Computed values

r²SCAN + T-matrix gives Mn on Si's site in 4H-SiC (P63mc) (4H polytype, quasi-cubic (k) Si site, charge +1, 2 unpaired electrons) (remark: not checked against measurements; the defect's scattering is probably a little low; a weak resonance can come from the cell's size; leaves out scattering by the defect's spin or reorientation) a phonon frequency at the scattering resonance of 6.4 THz.